Computed values

| compound | symmetry | functional | E_form [eV/atom] |
|---|---|---|---|
| iron tungsten molybdenum oxide Fe2W2MoO12 | Pbcn, no. 60 | r²SCAN+U | -1.96 |